Computed values

When HfNbC (Pmn2₁, No. 31) is calculated with r2SCAN, the states at the Fermi level per eV per atom of its element (Hf 5d) is 0.38, the states at the Fermi level per eV per atom of its element (Nb 4d) is 0.56 and the states at the Fermi level per eV per atom of its element (C 2p) is 0.062.

When Y₂CoC (Immm, No. 71) is calculated with r²SCAN+rVV10, the states at the Fermi level per eV per atom of its element (Y 4d) is 0.56, the states at the Fermi level per eV per atom of its element (Co 3d) is 0.66 and the states at the Fermi level per eV per atom of its element (C 2p) is 0.26.

When NbMn₂Ga₅ (I4/mmm, No. 139) is calculated with r2SCAN, the states at the Fermi level per eV per atom of its element (Nb 4d) is 0.84, the states at the Fermi level per eV per atom of its element (Mn 3d) is 0.62, the states at the Fermi level per eV per atom of its element (Ga 4s) is 0.047 and the states at the Fermi level per eV per atom of its element (Ga 4p) is 0.16.

We ran r²SCAN+rVV10 on Ba2MgScSe5 (Cmc21) and found that its states at the Fermi level per eV per atom of its element (Ba 5d) is 0.11, its states at the Fermi level per eV per atom of its element (Sc 3d) is 0.067 and its states at the Fermi level per eV per atom of its element (Se 4p) is 1.13.

When Ti8C4N3 (C2/m) is calculated with r2SCAN, the states at the Fermi level per eV per atom of its element (Ti 3d) is 0.45, the states at the Fermi level per eV per atom of its element (C 2p) is 0.091 and the states at the Fermi level per eV per atom of its element (N 2p) is 0.087.

When NiAs-type aluminum arsenide (P6₃/mmc, No. 194) is calculated with r2SCAN, the states at the Fermi level per eV per atom of its element (Al 3p) is 0.035, the states at the Fermi level per eV per atom of its element (As 4s) is 0.001 and the states at the Fermi level per eV per atom of its element (As 4p) is 0.19.

We ran r2SCAN on Sc6Ni5Ge (Immm) and found that its states at the Fermi level per eV per atom of its element (Sc 3d) is 0.55, its states at the Fermi level per eV per atom of its element (Ni 3d) is 0.52, its states at the Fermi level per eV per atom of its element (Ge 4s) is 0.027 and its states at the Fermi level per eV per atom of its element (Ge 4p) is 0.37.

When ZrPdGe (P21/m) is calculated with r2SCAN, the states at the Fermi level per eV per atom of its element (Zr 4d) is 0.48, the states at the Fermi level per eV per atom of its element (Pd 4d) is 0.14, the states at the Fermi level per eV per atom of its element (Ge 4s) is 0.007 and the states at the Fermi level per eV per atom of its element (Ge 4p) is 0.11.